First-principles data

With ωB97X-D3(BJ), we obtain for gaseous InH2(OH2)⁺ (singlet, cation of: aquadihydridoindium) a distance between the central In atom and a coordinating H atom of 1.665 Å, an In–O distance of 2.269 Å, a θ_H-In-H of 164 degrees and a θ(H–In–O) of 98 degrees.